| compound | space group | system | method | result |
|---|---|---|---|---|
| (11-20) BaSr2Cu surface | R-3m | film thickness 8.7 Å | PBEsol | electronic density of states near the Fermi level (within about 0.2 eV) 1.390 states/eV per atom |
| (001) MgScGa surface | Pnma | film thickness 12.5 Å | r2SCAN | electronic density of states near the Fermi level (within about 0.2 eV) 0.798 states/eV per atom |
| Ta3Au2 | I4/mmm | - | r²SCAN+SOC | electronic density of states near the Fermi level (within about 0.2 eV) 0.588 states/eV per atom |
| MgV4AlC2 | P-6m2 | - | LDA | electronic density of states near the Fermi level (within about 0.2 eV) 0.596 states/eV per atom |
| ScAu4 | I4/m | (001) surface, 4.0 Å film | HSE06 | electronic density of states near the Fermi level (within about 0.2 eV) 0.438 states/eV per atom |
| (100) TiPtAuCu surface | I-4m2 | film thickness 5.8 Å | MGGAC | electronic density of states near the Fermi level (within about 0.2 eV) 0.933 states/eV per atom |
| Ni3GeSe4 | I-42m | (100) surface, 8.1 Å film | r2SCAN | electronic density of states near the Fermi level (within about 0.2 eV) 0.682 states/eV per atom |
| YPt2In | - | (010) film, about 9 Å thick (on the ordered crystal's own axes) | v2-sregTM | electronic density of states near the Fermi level (within about 0.2 eV) 0.449 states/eV per atom |
| (001) SrIrO4 surface | C2/c | film thickness 5.1 Å | PBEsol | electronic density of states near the Fermi level (within about 0.2 eV) 0.780 states/eV per atom |
| Y2Ga2Se | R-3m | - | rSCAN | electronic density of states near the Fermi level (within about 0.2 eV) 0.220 states/eV per atom |
| NiAgAl2 | P4/mmm | - | HSE06 | electronic density of states near the Fermi level (within about 0.2 eV) 0.185 states/eV per atom; Fermi-surface average of v_F 11.38 10⁵ m/s |
| (100) D022-TiNi3 surface | - | film thickness 3.5 Å | AM05 | electronic density of states near the Fermi level (within about 0.2 eV) 1.172 states/eV per atom |